We ran G0W0@ωB97X-D3(BJ)//ωB97X-D3(BJ) on gaseous Li(dmae) (name: (2-dimethylaminoethoxo)lithium) (remark: not checked against measurements) and found that its ionisation energy of occupied level 8, counted from the highest, degenerate levels grouped is 14.6 eV, its ionisation energy of occupied level 9, counted from the highest, degenerate levels grouped is 15.9 eV, its ionisation energy of occupied level 10, counted from the highest, degenerate levels grouped is 16.5 eV, its ionisation energy of occupied level 11, counted from the highest, degenerate levels grouped is 16.6 eV, its ionisation energy of occupied level 12, counted from the highest, degenerate levels grouped is 18.6 eV and its ionisation energy of occupied level 13, counted from the highest, degenerate levels grouped is 20.7 eV.
When the aqueous conversion of [Mg(C6H6O7)(H2O)3] (octahedral, singlet, ligand bound by 1 alcohol OH and 2 carboxyl O, protonated at carboxyl O and coordinated alcohol O) to [Mg(C6H6O7)(H2O)4] (octahedral, singlet, ligand bound by 1 alcohol OH and 1 carboxyl O, protonated at carboxyl O and coordinated alcohol O) (balanced by liquid water; ligand, in any protonation state: citrate) is calculated with LC-ωPBE-D3(BJ)/SMD//B3LYP-D4 with no outer waters (remark: not checked against measurements), the standard Gibbs free energy change at 25 °C is 33.0 kJ mol⁻¹.